| compound | symmetry | method | magnetic moment per atom [Bohr magnetons per atom] |
|---|---|---|---|
| Cr3N2 | I4/mmm | PBE | 0.00 |